Computed values

DFT-r2SCAN predicts that monoclinic SnRh2Na2O6 [C2/m] has a V/N of 12.2 Å³/atom.